Calculated properties

AlNbO4 (aluminum niobium oxide) (P-4m2) by DFT-PBEsol => theoretical bandgap energy 2.25 eV
tetragonal SiS2 by DFT-r2SCAN => theoretical bandgap energy 3.27 eV